DFT results

Calculations on Mn diffusion along the Σ5 (001) twist grain boundary in fcc Cu with DFT-PBEsol (remark: the same calculation in r2SCAN missed its lab check; may depend on the cell's width) yield a vacancy-mediated migration barrier of substitutional Mn on Cu sites along [-130], as an Mn–vacancy pair of 0.37 eV, a manganese interstitial or interstitialcy migration barrier in the [310] direction of 0.62 eV and a manganese interstitial or interstitialcy migration barrier in the [-130] direction of 0.63 eV.